Within r2SCAN meta-GGA, tetragonal Y2MoO6 (yttrium molybdenum oxide) (P4_2/mnm) is found to have a total (electronic + ionic) dielectric constant of 33.
tetragonal silver bismuth tungstate (AgBiW2O8) (I-4) was studied in r2SCAN meta-GGA, where its total (electronic + ionic) dielectric constant equals 39.
tetragonal MgMnGa4Se8 (magnesium manganese gallium selenide) (P-4) was studied in r2SCAN+rVV10 and HSE06, where its total (electronic + ionic) dielectric constant equals 9.
trigonal Bi2Mg4O9 (bismuth magnesium oxide) (P-3c1) was studied in r2SCAN meta-GGA, where its total (electronic + ionic) dielectric constant equals 11.
Within r2SCAN meta-GGA, orthorhombic PbSc2S4 (lead scandium sulfide) (Pnma) is found to have a total (electronic + ionic) dielectric constant of 52.
rhombohedral RbGdO2 (rubidium gadolinium oxide) (R-3m) was studied in r2SCAN and HSE06, where its total (electronic + ionic) dielectric constant equals 16.
SrZnAs2O7 (P21/c) was studied in r2SCAN meta-GGA, where its total (electronic + ionic) dielectric constant equals 8.
hexagonal LuGaO3 (lutetium gallium oxide) (P6_3/mmc) was studied in r2SCAN meta-GGA, where its total (electronic + ionic) dielectric constant equals 20.
tetragonal Y2Zr2O5Se2 (I4/mmm) was studied in r2SCAN meta-GGA, where its total (electronic + ionic) dielectric constant equals 17.
Within r2SCAN meta-GGA, tetragonal Ba3SrF8 (barium strontium fluoride) (I4/mmm) is found to have a total (electronic + ionic) dielectric constant of 8.
Within r2SCAN meta-GGA, rhombohedral SrGe(BO3)2 (R-3) is found to have a total (electronic + ionic) dielectric constant of 9.
BaDyCuTe3 (Cmcm) was studied in r2SCAN and r2SCAN+rVV10, where its total (electronic + ionic) dielectric constant equals 16.
Within r2SCAN+U and HSE06, triclinic Ca2MgFe(CO3)4 (P-1) is found to have a total (electronic + ionic) dielectric constant of 8.
rhombohedral yttrium formate (Y(HCO2)3) (R3m) was studied in r2SCAN meta-GGA, where its total (electronic + ionic) dielectric constant equals 7.
orthorhombic KAl2(PO4)2(OH)·4H2O (Pba2) was studied in r2SCAN and r2SCAN+rVV10, where its total (electronic + ionic) dielectric constant equals 6.
monoclinic Sr6TeSe3S2 (C2/m) was studied in r2SCAN and r2SCAN+rVV10, where its total (electronic + ionic) dielectric constant equals 11.